| Compound | System | Theory | Remark | Result |
|---|---|---|---|---|
| the gas-phase dissociative ionization e⁻ + NEt2 → CH3CHNCH2CH3⁺ + H + 2 e⁻ | parent molecule: diethylaminyl radical | B2GP-PLYP-D3(BJ)//ωB97X-D3(BJ) | not checked against measurements | thermochemical threshold Eth(0 K) 9.74 eV |
| C2H5* dissociation to CH3CH* and H* on NiSi(010) with mixed Ni/Si termination (indexed with b < a < c) | - | harmonic transition-state theory on RPBE//rev-vdW-DF2 | - | log10 of the forward rate coefficient in s⁻¹ at 200 °C 0.0; log10 of the forward rate coefficient in s⁻¹ at 300 °C 2.3; log10 of the forward rate coefficient in s⁻¹ at 400 °C 3.9; log10(k_rev/s⁻¹) at 300 °C, per site at unit coverages 2.5 |
| polar o-phase (Pca21) ZrO2 containing uncompensated O vacancies at a site concentration of 6.25% | stress: 0, cell: Zr32O60, polarization switching: homogeneous, path: via tetragonal | PBEsol | not checked against measurements | energy of the switched state relative to the initial state, with the dopant sites unchanged 0.4 meV per formula unit; spontaneous polarisation along c, taken as half the switched charge 59.0 μC/cm2 |
| bare Cu(111) | ordered monolayer of the phosphonic acid C18H39O3P (R-PO(OH)2 → RPO3H* + ½ H2, R = octadecyl) | BEEF-vdW on rev-vdW-DF2 geometries | this kind of calculation missed its lab check | SAM packing density with the lowest energy per adsorbate (3.64 vs 4.55 vs 5.21) 3.64 molecules/nm² |